Computed values

We ran r2SCAN+rVV10 on initially bare W(110), after adsorbing 10.6 I per nm² (0.85 nm² cell) (remark: a rebuilt layer, which a real surface needn't reach; from a provisional projection) and found that its ICOHP(I-W), mean for added I bonded to 1 W is -2.09 eV and its mean iodine–tungsten bond order (ICOBI) for added iodine bound to 1 W is 0.47.